Computed values

Calculations on KTlHgSnTe4 [I222] with r2SCAN+rVV10 shifted to the HSE06 gap yield a long-wavelength index of refraction of 3.27, a clamped-ion dielectric permittivity ε(∞) of 10.7, a refractive index at 589 nm of 3.94, a static electronic birefringence of 0.380, an optical anisotropy Δn (589 nm) of 1.534 and a direct-transition absorption onset at α = 1 × 10⁴ cm⁻¹ of 1.48 eV.
Calculations on Sr4SbAsO [I4mm] with r2SCAN+rVV10 shifted to the HSE06 gap yield a long-wavelength index of refraction of 2.63, a clamped-ion dielectric permittivity ε(∞) of 6.91, a refractive index at 589 nm of 3.06, a static electronic birefringence of 0.050, an optical anisotropy Δn (589 nm) of 0.147 and a direct-transition absorption onset at α = 1 × 10⁴ cm⁻¹ of 1.81 eV.
Calculations on Rb2TaCl6 [I4/mmm] with r2SCAN+rVV10 shifted to the HSE06 gap yield a long-wavelength index of refraction of 1.82, a clamped-ion dielectric permittivity ε(∞) of 3.32, a refractive index at 589 nm of 1.85, a static electronic birefringence of 0.028, an optical anisotropy Δn (589 nm) of 0.015 and a direct-transition absorption onset at α = 1 × 10⁴ cm⁻¹ of 1.62 eV.
With r2SCAN+rVV10 shifted to the HSE06 gap, we obtain for Tl4Sb2S5 [Cm] a long-wavelength index of refraction of 2.96, a clamped-ion dielectric permittivity ε(∞) of 8.73, a refractive index at 589 nm of 3.46, a static electronic birefringence of 0.128, an optical anisotropy Δn (589 nm) of 0.230 and a direct-transition absorption onset at α = 1 × 10⁴ cm⁻¹ of 1.83 eV.
Calculations on LiAlS2 [Pna21] with r2SCAN shifted to the HSE06 gap yield a long-wavelength index of refraction of 2.03, a clamped-ion dielectric permittivity ε(∞) of 4.12, a refractive index at 589 nm of 2.09, a static electronic birefringence of 0.015, an optical anisotropy Δn (589 nm) of 0.018 and a reciprocal dispersive power of 27.
With r2SCAN+rVV10 shifted to the HSE06 gap, we obtain for NaSrAs [Pnma] a long-wavelength index of refraction of 2.74, a clamped-ion dielectric permittivity ε(∞) of 7.52, a refractive index at 589 nm of 3.43, a static electronic birefringence of 0.072, an optical anisotropy Δn (589 nm) of 0.248 and a direct-transition absorption onset at α = 1 × 10⁴ cm⁻¹ of 1.81 eV.
With r2SCAN shifted to the HSE06 gap, we obtain for MgAlIO6 [P-31c] a long-wavelength index of refraction of 1.81, a clamped-ion dielectric permittivity ε(∞) of 3.27, a refractive index at 589 nm of 1.83, a static electronic birefringence of 0.071, an optical anisotropy Δn (589 nm) of 0.075 and a reciprocal dispersive power of 49.
In the lab, KPO3 (amorphous) shows a refractive index of 1.474 (at 546.1 nm). With r2SCAN shifted to the HSE06 gap, we obtain for potassium Kurrol's salt (KPO3) [P21/c] a long-wavelength index of refraction of 1.50, a clamped-ion dielectric permittivity ε(∞) of 2.25, a refractive index at 589 nm of 1.51, a static electronic birefringence of 0.030, an optical anisotropy Δn (589 nm) of 0.031 and a reciprocal dispersive power of 82.
With r2SCAN shifted to the HSE06 gap, we obtain for CdRu2O6 [P-31m] a long-wavelength index of refraction of 2.81, a clamped-ion dielectric permittivity ε(∞) of 7.88, a refractive index at 589 nm of 3.44, a static electronic birefringence of 0.448, an optical anisotropy Δn (589 nm) of 0.658 and a direct-transition absorption onset at α = 1 × 10⁴ cm⁻¹ of 1.86 eV.
With r2SCAN+rVV10 shifted to the HSE06 gap, we obtain for SrAu2SnSe4 [I222] a long-wavelength index of refraction of 2.78, a clamped-ion dielectric permittivity ε(∞) of 7.72, a refractive index at 589 nm of 3.23, a static electronic birefringence of 0.328, an optical anisotropy Δn (589 nm) of 0.505 and a direct-transition absorption onset at α = 1 × 10⁴ cm⁻¹ of 2.16 eV.
With r2SCAN+rVV10 shifted to the HSE06 gap, we obtain for KLiCa2Cl6 [R3] a long-wavelength index of refraction of 1.64, a clamped-ion dielectric permittivity ε(∞) of 2.69, a refractive index at 589 nm of 1.66, a static electronic birefringence of 0.005, an optical anisotropy Δn (589 nm) of 0.005 and a reciprocal dispersive power of 47.
Calculations on Na2AgCeBr6 [C2] with r2SCAN+U shifted to the HSE06 gap yield a long-wavelength index of refraction of 1.72, a clamped-ion dielectric permittivity ε(∞) of 2.95, a refractive index at 589 nm of 1.74, a static electronic birefringence of 0.015, an optical anisotropy Δn (589 nm) of 0.015 and a reciprocal dispersive power of 44.
Calculations on TiSn(PO4)2 [P21/m] with r2SCAN+rVV10 shifted to the HSE06 gap yield a long-wavelength index of refraction of 1.99, a clamped-ion dielectric permittivity ε(∞) of 3.94, a refractive index at 589 nm of 2.09, a static electronic birefringence of 0.130, an optical anisotropy Δn (589 nm) of 0.179 and a reciprocal dispersive power of 10.
Calculations on Cs2KMg2Br7 [I4/mmm] with r2SCAN+rVV10 shifted to the HSE06 gap yield a long-wavelength index of refraction of 1.76, a clamped-ion dielectric permittivity ε(∞) of 3.09, a refractive index at 589 nm of 1.79, a static electronic birefringence of 0.003, an optical anisotropy Δn (589 nm) of 0.003 and a reciprocal dispersive power of 35.
Calculations on SrIF [P4/nmm] with r2SCAN shifted to the HSE06 gap + SOC yield a long-wavelength index of refraction of 1.87, a clamped-ion dielectric permittivity ε(∞) of 3.49, a refractive index at 589 nm of 1.91, a static electronic birefringence of 0.058, an optical anisotropy Δn (589 nm) of 0.064 and a reciprocal dispersive power of 30.
With r2SCAN+rVV10 shifted to the HSE06 gap, we obtain for Rb2SrCl6 [C2/m] a long-wavelength index of refraction of 1.71, a clamped-ion dielectric permittivity ε(∞) of 2.93, a refractive index at 589 nm of 1.76, a static electronic birefringence of 0.378, an optical anisotropy Δn (589 nm) of 0.456 and a reciprocal dispersive power of 20.